We ran MACE-MPA-0 (machine-learned potential) on sodium magnesium bismuth iodide (NaMgBiI₆) [P312] and found that its Hill-averaged shear modulus GH is 4.69 GPa, its VRH-averaged elastic modulus E is 12.46 GPa, its elastic stiffness coefficient c11 is 24.84 GPa, its elastic stiffness coefficient c12 is 11.66 GPa, its elastic stiffness coefficient c13 is 6.64 GPa and its elastic stiffness coefficient c33 is 14.72 GPa.
When rubidium lithium lanthanum chloride (RbLi₂LaCl₆) [R-3] is calculated with PBEsol, the Hill-averaged shear modulus GH is 7.15 GPa, the VRH-averaged elastic modulus E is 18.53 GPa, the elastic stiffness coefficient c11 is 30.25 GPa, the elastic stiffness coefficient c12 is 11.80 GPa and the elastic stiffness coefficient c13 is 8.06 GPa.
When Cu₂HgGeSe₃Te [Aem2] is calculated with PET-MAD-S 1.6 (machine-learned potential), the Hill-averaged shear modulus GH is 21.13 GPa, the VRH-averaged elastic modulus E is 56.36 GPa, the ω_max(Γ) of the simulation cell is 248.2 cm⁻¹, the configurational energy (Cm ordering taken as zero) is 2.006 meV/atom, the Hill-averaged Poisson ratio is 0.333 and the longitudinal sound speed in the polycrystalline material is 3.618 km s⁻¹.
We ran r2SCAN on Ag₂Zn₂AlGaTe₆ [P1] and found that its Hill-averaged shear modulus GH is 19.54 GPa, its VRH-averaged elastic modulus E is 51.52 GPa, its Hill-averaged Poisson ratio is 0.318, its longitudinal sound speed in the polycrystalline material is 3.627 km s⁻¹ and its isotropic aggregate VS is 1.873 km s⁻¹.
We ran EAM (force field) on intermetallic Co₅Ni₃Cu₂ [Amm2] and found that its Hill-averaged shear modulus GH is 67.98 GPa, its VRH-averaged elastic modulus E is 179.5 GPa, its Hill-averaged Poisson ratio is 0.321, its longitudinal sound speed in the polycrystalline material is 5.391 km s⁻¹, its isotropic aggregate VS is 2.771 km s⁻¹ and its θD^el is 412.8 K.
We ran SevenNet-l3i5+D3(BJ) (machine-learned potential) on AlGaS2 [Cm] and found that its Hill-averaged shear modulus GH is 17.55 GPa, its VRH-averaged elastic modulus E is 46.02 GPa and its Hill-averaged Poisson ratio is 0.311.
When La₂TiZnSb₂O₂ [P-4m2] is calculated with SevenNet-l3i5 (machine-learned potential), the Hill-averaged shear modulus GH is 19.30 GPa, the VRH-averaged elastic modulus E is 52.45 GPa, the elastic stiffness coefficient c11 is 97.33 GPa, the elastic stiffness coefficient c12 is 58.80 GPa, the elastic stiffness coefficient c13 is 50.49 GPa and the elastic stiffness coefficient c33 is 64.45 GPa.
We ran PBEsol on calcium niobium nitride (Ca₃NbN₃) [Cmcm] and found that its Hill-averaged shear modulus GH is 46.83 GPa, its VRH-averaged elastic modulus E is 118.8 GPa, its Hill-averaged Poisson ratio is 0.268, its longitudinal sound speed in the polycrystalline material is 6.390 km s⁻¹ and its isotropic aggregate VS is 3.595 km s⁻¹.
When Zn₂Hg₃SSe₄ [R3m] is calculated with MACE-MPA-0 (machine-learned potential), the Hill-averaged shear modulus GH is 14.60 GPa, the VRH-averaged elastic modulus E is 39.48 GPa, the elastic stiffness coefficient c11 is 65.03 GPa, the elastic stiffness coefficient c12 is 32.20 GPa, the elastic stiffness coefficient c13 is 30.33 GPa and the elastic stiffness coefficient c33 is 87.27 GPa.
When Mn₂SeTe [P3m1] (using the Cd₂SeTe cell parameters) is calculated with MACE-MPA-0 (machine-learned potential), the Hill-averaged shear modulus GH is 16.29 GPa, the VRH-averaged elastic modulus E is 41.83 GPa, the elastic stiffness coefficient c11 is 51.23 GPa, the elastic stiffness coefficient c12 is 20.57 GPa, the elastic stiffness coefficient c13 is 20.33 GPa and the elastic stiffness coefficient c33 is 67.17 GPa.
When Ge₇Si [P-43m] is calculated with LDA, the Hill-averaged shear modulus GH is 56.97 GPa, the VRH-averaged elastic modulus E is 136.8 GPa, the elastic stiffness coefficient c11 is 133.2 GPa, the elastic stiffness coefficient c12 is 47.65 GPa, the elastic stiffness coefficient c44 is 69.02 GPa and the Hill-averaged Poisson ratio is 0.201.
We ran EAM (force field) on intermetallic Mo₅Ag₃ [C2/m] and found that its Hill-averaged shear modulus GH is 71.57 GPa, its VRH-averaged elastic modulus E is 190.3 GPa, its Hill-averaged Poisson ratio is 0.329, its longitudinal sound speed in the polycrystalline material is 5.312 km s⁻¹, its isotropic aggregate VS is 2.679 km s⁻¹ and its θD^el is 349.7 K.
We ran r2SCAN on magnesium iron boride (MgFe₂B₂) [I4/mmm] (remark: not the ground state; doubtful) and found that its Hill-averaged shear modulus GH is 83.82 GPa, its VRH-averaged elastic modulus E is 217.7 GPa, its elastic stiffness coefficient c11 is 239.8 GPa, its elastic stiffness coefficient c12 is 200.2 GPa, its elastic stiffness coefficient c13 is 96.65 GPa and its elastic stiffness coefficient c33 is 356.3 GPa.
We ran PET-OMat-S (machine-learned potential) on zirconium platinum silicide (Zr₂PtSi₂) [Immm] and found that its Hill-averaged shear modulus GH is 88.71 GPa, its VRH-averaged elastic modulus E is 222.6 GPa, its Hill-averaged Poisson ratio is 0.254, its longitudinal sound speed in the polycrystalline material is 5.657 km s⁻¹, its isotropic aggregate VS is 3.247 km s⁻¹ and its θD^el is 416.6 K.
When intermetallic Ti₅Mo₄Ni [P4/mmm] is calculated with MACE-MPA-0 (machine-learned potential), the Hill-averaged shear modulus GH is 18.55 GPa, the VRH-averaged elastic modulus E is 53.14 GPa, the elastic stiffness coefficient c11 is 188.2 GPa, the elastic stiffness coefficient c12 is 106.1 GPa, the elastic stiffness coefficient c13 is 98.19 GPa and the elastic stiffness coefficient c33 is 189.2 GPa.
When titanium gallium nitride (Ti₃GaN₂) [P6₃/mmc] is calculated with MACE-MPA-0 (machine-learned potential), the Hill-averaged shear modulus GH is 117.9 GPa, the VRH-averaged elastic modulus E is 290.6 GPa, the elastic stiffness coefficient c11 is 325.4 GPa, the elastic stiffness coefficient c12 is 82.13 GPa, the elastic stiffness coefficient c13 is 121.2 GPa and the elastic stiffness coefficient c33 is 331.2 GPa.
We ran PET-OMat-S (machine-learned potential) on yttrium scandium phosphide (Y₄ScP₅) [I4/m] and found that its Hill-averaged shear modulus GH is 56.19 GPa, its VRH-averaged elastic modulus E is 137.9 GPa, its elastic stiffness coefficient c11 is 180.2 GPa, its elastic stiffness coefficient c12 is 43.83 GPa, its elastic stiffness coefficient c13 is 29.45 GPa and its elastic stiffness coefficient c33 is 193.1 GPa.
When HfMoSi₂C₄ [P3m1] is calculated with MACE-MPA-0 (machine-learned potential) (remark: doubtful: it relaxed to a cell whose proportions differ from the given one's by over 8%), the Hill-averaged shear modulus GH is 55.69 GPa, the VRH-averaged elastic modulus E is 151.4 GPa, the elastic stiffness coefficient c11 is 282.1 GPa, the elastic stiffness coefficient c12 is 139.2 GPa, the elastic stiffness coefficient c13 is 129.3 GPa and the elastic stiffness coefficient c33 is 252.3 GPa.
When rubidium strontium zinc sulfide (Rb₂SrZn₂S₄) [C2/m] (using the Rb₂CaZn₂S₄ cell parameters) is calculated with SevenNet-0 (machine-learned potential), the Hill-averaged shear modulus GH is 15.40 GPa, the VRH-averaged elastic modulus E is 39.99 GPa, the Hill-averaged Poisson ratio is 0.298, the longitudinal sound speed in the polycrystalline material is 3.811 km s⁻¹, the isotropic aggregate VS is 2.043 km s⁻¹ and the θD^el is 229.7 K.
We ran MACE-MPA-0 (machine-learned potential) on LaCaPO [R-3m] and found that its Hill-averaged shear modulus GH is 31.34 GPa, its VRH-averaged elastic modulus E is 81.28 GPa, its elastic stiffness coefficient c11 is 96.80 GPa, its elastic stiffness coefficient c12 is 50.64 GPa, its elastic stiffness coefficient c13 is 50.86 GPa and its elastic stiffness coefficient c33 is 101.1 GPa.
When vanadium iridium silicide (V₅IrSi₂) [P-4m2] is calculated with PET-OMat-S (machine-learned potential), the Hill-averaged shear modulus GH is 114.9 GPa, the VRH-averaged elastic modulus E is 291.3 GPa, the elastic stiffness coefficient c11 is 346.4 GPa, the elastic stiffness coefficient c12 is 164.1 GPa, the elastic stiffness coefficient c13 is 97.94 GPa and the elastic stiffness coefficient c33 is 465.9 GPa.
We ran MACE-MPA-0 (machine-learned potential) on Sn₃Pb₃S₂Te₄ [Pm] and found that its Hill-averaged shear modulus GH is 13.28 GPa, its VRH-averaged elastic modulus E is 34.87 GPa, its Hill-averaged Poisson ratio is 0.313, its longitudinal sound speed in the polycrystalline material is 2.691 km s⁻¹, its isotropic aggregate VS is 1.404 km s⁻¹ and its θD^el is 147.5 K.
When Sn2GeN [P63/mmc] is calculated with MACE-MPA-0 (machine-learned potential), the Hill-averaged shear modulus GH is 9.56 GPa, the VRH-averaged elastic modulus E is 27.22 GPa, the elastic stiffness coefficient c11 is 72.56 GPa, the elastic stiffness coefficient c12 is 62.41 GPa, the elastic stiffness coefficient c13 is 51.80 GPa and the elastic stiffness coefficient c33 is 62.65 GPa.
When strontium magnesium silver silicide (SrMg₂AgSi) [I4mm] is calculated with SevenNet-0 (machine-learned potential), the Hill-averaged shear modulus GH is 16.18 GPa, the VRH-averaged elastic modulus E is 42.80 GPa, the elastic stiffness coefficient c11 is 61.62 GPa, the elastic stiffness coefficient c12 is 24.25 GPa, the elastic stiffness coefficient c13 is 31.82 GPa and the elastic stiffness coefficient c33 is 64.41 GPa.